With r2SCAN, we obtain for BaF2 (Fm-3m) (fluorite-type structure, in shear on (001) along [110], other stresses relaxed) (remark: past the first instability in r2SCAN) a shortest interatomic distance d(F–F) at the highest stress for pairs that were neighbours before straining of 2.89 Å, a largest separation of initially neighboring fluorine atoms at the highest stress reached of 3.61 Å, a minimum Ba–F distance at maximum stress among atoms that are neighbors in the unstrained crystal of 2.55 Å and a d_max(Ba–F) at peak stress over pairs that are neighbors at zero strain of 2.98 Å.